r²SCAN+rVV10 predicts that LaSBr (#166) has a volume of 30.2 Å³/atom.